DFT results

When the band of the bend of CH bonded to C and Si (the lower in wavenumber of 2 such; one mode per cell) at the reacting site after the step C2H2(g) → C2H2* (at the two atoms of one dimer (bare Si and bare Si)) on otherwise H-covered Si(001)-2×1 (2.4 nm² cell) is calculated with PBEsol (remark: not checked against measurements; the product may have lower forms), the absolute IR intensity A per cell (E-field perpendicular to the surface) is 0.0 km/mol.
We ran r2SCAN+rVV10 on the band of the N-C stretch of CH3 bonded to N (mixed with the C-C stretch of CH3 bonded to C; 3 modes per cell) at the reacting site after the step Si-H* + Hf(NEtMe)4 → Si-Hf(NEtMe)3* + HNEtMe on H-saturated Si0.5Ge0.5(100)-(2×1) with one H per dimerized surface atom (A_cell = 1.2 nm²) (remark: not checked against measurements; one random arrangement of the alloy; the product may have lower forms) and found that its absolute IR intensity A per cell (E-field perpendicular to the surface) is 8.6 km/mol.
When the band of the Si-O stretch of O bonded to Mo and Si (mixed with the symmetric Mo-O stretch of O bonded to Mo; Mo-O stretch of O bonded to Mo and Si; one mode per cell) at the reacting site after the step O-SiMe3* + MoO2Cl2 → O-MoO2Cl* + SiMe3Cl (earlier: SiMe3(NMe2) binds at O-H and loses NMe2 as HNMe2) on (101) surface of α-cristobalite SiO2 with 4.9 Q³ silanols/nm² (A_cell = 1.6 nm²) is calculated with rev-vdW-DF2 (remark: not checked against measurements; the product may have lower forms), the absolute IR intensity A per cell (E-field perpendicular to the surface) is 300 km/mol.
When the band of the rock of CH3 bonded to Si (the 3rd highest in wavenumber of 3 such; one mode per cell) at the reacting site after the step SiMe3(NMe2) → SiMe3* + NMe2* on uncovered (111) face of copper (A_cell = 0.9 nm²) is calculated with r2SCAN+rVV10 (remark: not checked against measurements; the product may have lower forms), the absolute IR intensity A per cell (E-field perpendicular to the surface) is 0.0 km/mol.
We ran PBEsol on the band of the bend of OH bonded to Ga and In (one mode per cell) at the reacting site before the step O-H* + TiCl4 → O-TiCl3* + HCl on amorphous InGaZnO4 with 6.9 OH/nm² (A_cell = 1.2 nm²) (remark: not checked against measurements; one small patch, and a learned potential made the glass; rough, from few k-points) and found that its IR band intensity per simulation cell (sum over both field directions parallel to the surface) is 140 km/mol.
When the band of the umbrella of CH3 bonded to Si (3 modes per cell) at the reacting site after the step N-H* + SiMe3(NMe2) → N-SiMe3* + HNMe2 on monoclinic HfO2(001) surface after amination, with 3.8 bridging NH2 per nm² and 3.8 bridging OH per nm² (A_cell = 1.1 nm²) is calculated with rev-vdW-DF2 (remark: not checked against measurements; the product may have lower forms), the absolute IR intensity A per cell (E-field perpendicular to the surface) is 11 km/mol.
When the band of the torsion of OH bonded to Ti (mixed with the bend of OH bonded to Ti; the higher in wavenumber of 2 such; one mode per cell) on anatase-phase TiO2(001) with 4.7 monodentate OH per nm² (A_cell = 1.3 nm²) is calculated with rev-vdW-DF2 (remark: not checked against measurements; the real surface's full reconstruction is left out), the absolute IR intensity A per cell (E-field perpendicular to the surface) is 0.2 km/mol.
We ran PBEsol on the band of the wag of NH2 bonded to Hf and Si (mixed with the twist of NH2 bonded to Hf and Si; the higher in wavenumber of 2 such; one mode per cell) at the reacting site before the step N-HfCl(NH2)2* + NH3 → N-Hf(NH2)3* + HCl (earlier: HfCl4 binds at N-H and loses Cl as HCl, then NH3 replaces the grafted group's Cl with NH2, releasing HCl (twice)) on β-Si3N4(0001) with 6.0 NH2 and 6.0 NH per nm² (1.5 nm² cell) (remark: not checked against measurements) and found that its absolute IR intensity A per cell (E-field perpendicular to the surface) is 19 km/mol.